Simulation summary

MACE-MPA-0+D3(BJ) (machine-learned potential) run on Ca3GeO [Imma], +1.5% biaxial strain in the (001) plane finished: total energy per atom referenced to zero strain = 3.908 meV per atom, half-trace of the in-plane stress tensor (compression negative) = 1.951 GPa
revTPSS run on CdHgSe2 [Cm] (remark: doubtful: it includes the strain energy of another functional's geometry) finished: mixing energy relative to CdSe and HgSe in the P63mc structure = 3.886 meV per atom
r2SCAN-L run on AgMgSc₄ [#123] finished: computed VBM–CBM gap = 0.00 eV
SevenNet-0+D3(BJ) (machine-learned potential) run on WIn₂O₆ [#162] finished: mean atomic volume = 12.1 Å³/atom
PET-OMAD-S+D3(BJ) (machine-learned potential) run on LiBa2AgAs2 [P-6m2] finished: incompressibility = 46 GPa
HSE run on In₃Pd₂ [#164], -2.4% uniaxial strain parallel to [0001] finished: mean atomic volume = 19.8 Å³/atom
r²SCAN run on Ag₅Rb [#191] finished: intrinsic resistivity at 300 K = 9.5 uOhm cm
r²SCAN run on Sc₂Se₂Te [#71] finished: mean atomic volume = 27.1 Å³/atom